We ran r2SCAN+rVV10//rev-vdW-DF2 on the reaction Sc(acac)3(g) + SiH3Cl(g) → ScSi(s) + 9/4 CH3C(O)CHCCH2(g) + 15/4 CO(g) + 19/4 H2(g) + HCl(g) (acac: acetylacetonate) (remark: this method missed its lab check, putting depositions too far uphill) and found that its electronic reaction energy ΔEr is 16.73 eV, its reaction free energy at 200 °C with each gas at 1 bar is 8.51 eV, its reaction free energy at 300 °C with each gas at 1 bar is 7.06 eV and its reaction free energy at 400 °C with each gas at 1 bar is 5.62 eV. We ran HSE06 on r2SCAN geometries on an O atom (bonded to 3 In and 1 Zn; 2.89 Å from the defect) at interstitial H (charge -1; as H on metal; nearest metals In at 1.9 Å, In at 2.1 Å, Zn at 2.7 Å, Zn at 2.9 Å and In at 3.1 Å) in a-In–Ga–Zn–O with cation ratio In:Ga:Zn = 5:1:6 (remark: such values missed their lab check; a learned potential made the glass; usually not the lowest form at this charge) and found that its nuclear quadrupole coupling constant C_Q of ¹⁷O is 2.21 MHz. We ran ωB97X-D3(BJ) on the transition state of the gas-phase ligand exchange TaH3(CH3O)2 + AlH3 → TaH4(CH3O) + AlH2(CH3O) (singlet path) and found that its abs(ν_imag) is 273 cm^-1, its tantalum–aluminum interatomic distance for the additional bond joining the reactants is 2.76 Å, its Mayer bond order for the additional inter-reactant Ta-Al bond is 0.35, its hydrogen–aluminum interatomic distance for the additional bond joining the reactants is 1.89 Å, its Mayer bond order for the additional inter-reactant H-Al bond is 0.30 and its Hirshfeld fragment charge (first reactant) is 0.09 e. We ran DD-r2SCAN on selenium at a substitutional site (Se_C) in carbon (C) (space group Fd-3m, No. 227) (total spin moment of 0 μB in the +2 charge state and 1 μB in the +1 charge state) (remark: such values missed their lab check) and found that its emission FWHM at 0 K for hole capture in charge state +1 is 0.41 eV. We ran r2SCAN on HSE06 geometries on an aluminum atom occupying a lanthanum lattice site neighboring an oxygen interstitial (Al_La–O_i) in hexagonal lanthanum oxide (charge +1, spin 1/2, about C1 symmetry, nucleus: O with 1 Al at 1.83 Å and 3 La at 2.49 to 2.58 Å, 2.4 Å from the atom with the most spin) (remark: in a test radical the isotropic part was over 25% off the all-electron value) and found that its isotropic part of the ¹⁷O hyperfine tensor is -29.9 MHz and its anisotropic ¹⁷O hyperfine coupling constant b (A∥ = a + 2b) is -22.5 MHz. When the reactant complex of the gas-phase ligand exchange B(CH3)3 + SiH3N(CH3)2 → B(CH3)2(N(CH3)2) + SiH3CH3 (singlet spin state) is calculated with ωB97X-D3(BJ), the ΔS(298 K, 1 bar) relative to separated reactants is -217.5 J/(mol K) and the Hirshfeld fragment charge (first reactant) is -0.35 e. When a C atom (bonded to H, 2 C and Ir; one of 7 alike) of intact adsorbed (1,5-cyclooctadiene)(ethylcyclopentadienyl)iridium on Ir(111)-(2×2) with 0.25 ML of O in fcc sites (at a coverage of 0.98/nm²) is calculated with r2SCAN+rVV10, the r(C-H) is 1.09 Å, the C-C bond length (min) is 1.43 Å, the longest C–C bond length is 1.51 Å, the r(C-Ir) is 2.13 Å and the z coordinate relative to the highest non-hydrogen atom of the slab without adsorbate is 4.2 Å. We ran DFT (LDA) on monoclinic (P21/c) Hf0.5Zr0.5O2 with Cr on 18.8% of the cation sites and compensating vacancies on 4.69% of the O sites (stress-free, one quasi-random Hf13Zr13Cr6O61 cell) (remark: not checked against measurements) and found that its total energy difference with respect to the polar Pca2_1 polymorph is -28.1 meV per formula unit. We ran PBEsol ΔSCF on r2SCAN+rVV10 geometries on an N atom (in a molecule with no bond to the surface; bonded to C and Mo; one of 2 alike) of intact adsorbed Mo(NtBu)2(NMe2)2 on β-Si3N4(0001) with 6.0 NH2 and 6.0 NH per nm² (coverage 0.67 per nm²) (remark: its lab check passed, but had no case like this) and found that its N 1s binding energy (referenced to the vacuum level of the adsorbate-free surface, calibrated to one measured line) is 401.69 eV and its binding energy offset of the nitrogen 1s photoemission peak from the substrate's own peak is 1.14 eV. We ran rev-vdW-DF2 on an adsorbed Zn 6-mer on clean rutile-type TiO2(110) (lowest-energy structure found, unreacted with the surface) (remark: the same calculation in r2SCAN+rVV10 missed its lab check; depends on the slab's thickness) and found that its energy released per atom when isolated adatoms aggregate into the cluster (positive if exothermic) is 0.34 eV, its detachment energy of one atom to an isolated adatom is 0.29 eV, its energy per metal atom referenced to the bulk phase of the metal is 0.48 eV, its average binding energy per atom of the supported cluster, free-atom reference (positive = bound) is 0.63 eV, its reaction energy for dissociation into adsorbed fragments of 4 and 2 atoms is 0.10 eV and its reaction energy for dissociation into adsorbed fragments of 3 and 3 atoms is -0.43 eV. When the reaction O-SnMe3* + H2O → O-SnMe2(OH)* + CH4 (co-reactant's ligand exchange; following O-H* + SnMe4 → O-SnMe3* + CH4; the grafted Sn is bonded to one O of the surface) on hexagonal wurtzite ZnO(0001) surface hydroxylated with 5.6 bridge-bonded OH per nm² (surface supercell of 1.08 nm²) is calculated with r2SCAN+rVV10 (remark: not checked against measurements; the polar slab has an unscreened field), the E_ads of the unreacted molecule (negative = bound) is -1.21 eV, the reaction energy from separated reactants to separated products is -1.12 eV, the energy change from the separated reactants to the separated products, at the energetically preferred site found is -1.25 eV, the energy of the adsorbed products relative to the separated reactants, before desorption is -1.28 eV and the desorption energy E_des (gaseous product) is 0.15 eV. We ran r2SCAN ΔSCF on a calcium atom occupying a gallium lattice site neighboring a gallium interstitial (Ca_Ga–Ga_i) in β-gallium oxide (charge 0, on the Ga site with 6 O at 1.94 to 2.07 Å, atom: Ga with 4 O at 1.94 to 2.04 Å and 1 Ga at 2.25 Å, part of the defect) (remark: such values missed their lab check, which had only other elements) and found that its Ga 2p core-level binding energy shift relative to the average over Ga sites in the perfect crystal is -0.67 eV, its initial-state contribution to the Ga 2p core-level shift relative to the average over Ga sites in the perfect crystal is -0.03 eV and its final-state contribution to the Ga 2p core-level shift relative to the average over Ga sites in the perfect crystal is -0.64 eV. When in-plane diffusion of the B interstitial within the (011) twin boundary in C54 TiSi2 (axis convention a < b < c (shortest to longest)) is calculated with DFT-PBEsol (remark: not checked against measurements), the Em along [100] is 1.72 eV, the Em along [01-1] is 1.46 eV, the lowest activation energy for migration along the boundary minus that in the bulk is -0.29 eV and the migration barrier in the easiest direction minus the bulk's, plus the segregation energy is -0.40 eV. When interstitial N near the interface of amorphous SiO2 on amorphous InGaZnO4 (1.8 Å into the amorphous InGaZnO4 from interface 2, bonded to 1 Ga + 2 O at charge +3, bonded to 1 In + 1 O + 1 Si + 1 Zn at charge -1) is calculated with DFT-HSE06 (remark: one site in one model), the integrated spin density in charge state +1 is 2 μB, the nearest-neighbour distance of the N atom (N–O), q = +1 is 1.232 Å, the net atomic charge on the N atom from IAO population analysis, charge state +1 is -0.19 e and the maximum Hirshfeld spin moment on a single atom (N), charge state +1 is 1.01 μB. We ran DFT-HSE06 on a phosphorus atom occupying a carbon lattice site neighboring a vanadium atom occupying a silicon lattice site in 4H-silicon carbide (4H polytype, charge 0, spin 1, on the quasi-cubic site of C and the quasi-cubic site of Si, about C3v symmetry, nucleus: C with 3 Si at 1.84 Å and 1 V at 1.99 Å, 1.99 Å from the atom with the most spin, mean of 3 alike) and found that its A(¹³C) principal value (smallest in magnitude) is -7.46 MHz, its ¹³C hyperfine principal value A2 (intermediate in magnitude) is -11.1 MHz, its largest-magnitude principal component of the carbon-13 HFC tensor is -12.6 MHz and its core-polarization contribution to the ¹³C isotropic hyperfine coupling constant is 1.13 MHz. We ran rev-vdW-DF2 on Ag on one Ti site 2.2 Å below the TiN(100) surface (remark: run without spin, though it may be magnetic) and found that its signed vertical distance of Ag above the clean slab's top atoms is -1.95 Å, its off-site relaxation distance of silver is 0.25 Å, its distance from the silver atom to its nearest nitrogen neighbor is 2.23 Å, its distance from the silver atom to its nearest titanium neighbor is 2.80 Å, its QTAIM charge of Ag is 0.44 e and its largest atomic displacement in the host lattice is 0.36 Å. We ran transition-state theory on r2SCAN+rVV10 on the ligand transfer O* + COF2 → O-COF* + F*, which hands F to a top Sn atom (originally bonded to 5 O) on SnO2 (rutile, P4₂/mnm, clean (110) surface) (cell area 1.29 nm²) (remark: not checked against measurements; a barrierless path may exist; a higher saddle may lie on the way; sensitive to the slab's thickness; the saddle covers only a later part of the step) and found that its log10(k/s⁻¹) from the adsorbed state at 150 °C is 3.5, its log10(k/s⁻¹) from the adsorbed state at 250 °C is 5.2 and its log10(k/s⁻¹) from the adsorbed state at 350 °C is 6.4. We ran HSE06 on r2SCAN geometries on an O atom (bonded to 1 In and 3 Ga; 3.64 Å from the defect) at an O vacancy (charge +2; the missing O was bonded to 2 Ga; nearest metals Ga at 2.2 Å, Ga at 2.7 Å, Ga at 2.9 Å, In at 3.4 Å and In at 3.5 Å) in amorphous In-Ga oxide (In:Ga = 1:2) (remark: such values missed their lab check; a learned potential made the glass) and found that its nuclear quadrupole coupling constant C_Q of ¹⁷O is -4.43 MHz. We ran DFT-r2SCAN on a Zn atom (bonded to 4 O; 3.90 Å from the defect) at an O vacancy holding one H (charge +1; as H on metal; the missing O was bonded to 4 In; nearest metals In at 2.0 Å, In at 2.0 Å, In at 2.3 Å, In at 3.6 Å and In at 3.6 Å) in a-In–Ga–Zn–O with cation ratio In:Ga:Zn = 5:1:3 (remark: not checked against measurements; a learned potential made the glass; without the cell's charged background, about 0.2 eV higher per unit of positive charge; with the core hole its sign may differ) and found that its Zn 1s binding energy shift in the initial-state approximation, relative to the Zn mean in the pristine film is -0.47 eV and its change in the atom's initial-state Zn 1s binding energy on introducing the defect is 0.03 eV. We ran rev-vdW-DF2 on the elementary step Si3H8* → SiH3SiH2* + SiH3* on Ru/Si-terminated RuSi(110) in the CsCl structure, precovered with 14.4 Si nm⁻² (A = 0.97 nm²) and found that its length of the breaking Si-Si bond at the TS is 2.63 Å, its modulus of the imaginary harmonic frequency of the transition structure on a rigid slab is 164 cm^-1, its net Bader charge of the adsorbate at the transition state is 0.00 e and its ZPE(TS) − ZPE(reactant state) is -0.02 eV. When Co(CH2CHCH) adsorbed on the Co/Si termination of CoSi2(110) is calculated with r2SCAN+rVV10//rev-vdW-DF2 (remark: the same calculation in rev-vdW-DF2 missed its lab check; some starts fell apart, so it may be short-lived), the formation energy referenced to solid Co and gas-phase CH4 and H2 is 2.13 eV. When Nb cluster with 5 atoms on Al(111) (lowest-energy structure found, unreacted with the surface) is calculated with DFT-PBEsol (remark: the same calculation in r2SCAN+rVV10 missed its lab check; rests on an intact structure that is metastable against reacting with the surface; the program warned about an electronic state), the average binding energy per atom of the supported cluster, free-atom reference (positive = bound) is 6.17 eV. We ran RPBE//r2SCAN+rVV10 on the reaction HCl(g) → HCl(surface, split or whole) on hydroxylated α-Al2O3(1-102), with 4.1 terminal OH and 4.1 bridging OH per nm², after adsorbing 6.6 HCl per nm² (cell area 1.22 nm²) (remark: not checked against measurements; a rebuilt layer, which a real surface needn't reach; the starting surface has a lower form) and found that its integral reaction energy at this coverage, averaged from zero coverage is -0.68 eV and its average ΔE of reaction over the coverage range from 4.9 per nm² to the present coverage is 0.06 eV. When the short-circuited NbN(111)/wz-Al0.86B0.14N(0001)/NbN(111) heterostructure with each electrode terminated by its Nb plane (single-domain film of 8 cation layers, zigzag-chain ordering of the minority cation, NaCl-type NbN coherently strained to the film) is calculated with TASK on r2SCAN+rVV10 geometries (remark: not checked against measurements; an electrode reconstructed; an interface reacted), the through-thickness electric field in the film (positive along P, negative against it) is 2.7 MV/cm. When Ga/InP(110) (single adatom, bare surface) is calculated with transition-state theory on r2SCAN+rVV10 (remark: this method missed its lab check on barriers; only a scale, as the barrier is under 3 kT), the adatom hop rate per path along the easy diffusion direction at 400 °C is 1e+11 s⁻¹. When decomposition of adsorbed CH2C to adsorbed CH2 and adsorbed atomic carbon on Si/Ti-terminated Ti5Si3(0001) is calculated with optB88-vdW//rev-vdW-DF2 (remark: the same calculation in rev-vdW-DF2 missed its lab check; the program warned about an electronic state; an adsorbed atom has sunk below the surface), the barrier height from the adsorbed reactant to the transition state is 0.14 eV. When a Ta atom (bonded to 5 F, and to 2 O of the surface) of intact adsorbed TaF5 on hydroxylated monoclinic HfO2(-111), with 2.3 terminal OH and 2.3 bridging OH per nm² (coverage 0.76 per nm²) is calculated with r2SCAN+rVV10 (remark: partly dissociated, with a bond stretched by over 18%; a bond of the surface opens), the smallest bond length d(Ta–F) is 1.87 Å, the length of the longest tantalum–fluorine bond is 2.19 Å, the length of the shortest bond from tantalum to surface oxygen is 2.01 Å, the Ta-O bond length to surface (max) is 2.03 Å and the z coordinate relative to the highest non-hydrogen atom of the slab without adsorbate is 0.8 Å. We ran ωB97M-V/SMD//B3LYP-D4 with no outer waters on aqueous-phase [Hg(HSO4)(H2O)5]+ (octahedral, singlet, ligand bound by 1 sulfuryl O, protonated at sulfuryl O; ligand, in any protonation state: sulfate) and found that its E_HOMO is -10.580 eV, its E(LUMO) (may correspond to a diffuse state) is -0.405 eV, its continuum-model energy of solvation is -517.6 kJ/mol and its electric dipole moment μ (centre-of-mass origin) is 23.38 D. We ran rev-vdW-DF2 on the band of the umbrella of CH3 bonded to C (mixed with the C-C stretch of CH2 bonded to C and Ru; scissor of CH2 bonded to C and Ru; the lower in wavenumber of 2 such; one mode per cell) at the reacting site after the step Ru(dmbd)(CO)3 → Ru(dmbd)(CO)2* + CO* (dmbd = 2,3-dimethylbutadiene) on bare Mo(110) surface (simulation cell of 1.1 nm²) (remark: not checked against measurements; the product may have lower forms) and found that its IR band intensity per simulation cell (electric field along the surface normal) is 0.0 km/mol. When an N atom (bonded to 2 C and Ti, and to Cu of the surface; one of 2 alike) of intact adsorbed Ti(NMe2)4 on bare Cu(111) (coverage 0.67 per nm²) is calculated with PBEsol ΔSCF on r2SCAN+rVV10 geometries (remark: not checked against measurements), the N 1s binding energy shift with respect to N bound to 2 C and one Ti in gas-phase TDMAT (work function of the adsorbate-free surface added) is 0.45 eV. When ScBr3 adsorbed on the C2H5-precovered (5.2 nm⁻²), Al/Sc-terminated Al3Sc(111) surface (A = 1.16 nm²) is calculated with optB88-vdW//rev-vdW-DF2 (remark: the same calculation in rev-vdW-DF2 missed its lab check on clean surfaces), the adsorption energy, with more negative values meaning stronger binding is -1.51 eV. When V_O near the interface of m-HfO2 (001) over amorphous SiO2 (2.2 Å into the amorphous SiO2 from interface 1, total charge 0, reaction: among the atoms of Si-Si + NH3, a step that breaks Si-Si and N-H and forms Hf-O, Hf-N, Hf-O, Si-O and Si-H) is calculated with DFT-r2SCAN (remark: one path at one site in one model; a more direct path may be much lower; only H's modes are counted; not checked against measurements), the zero-point energy of the transition state minus that of the reactant state, with hydrogen is -0.180 eV, the zero-point energy of the transition state minus that of the reactant state, with deuterium is -0.127 eV, the ZPE(transition state) − ZPE(final state) for hydrogen is -0.091 eV, the ΔZPE of the reverse barrier with deuterium is -0.065 eV, the ZPE correction to ΔE_rxn with ordinary hydrogen (protium) is -0.088 eV and the ΔE_ZPE (reaction, D) is -0.062 eV.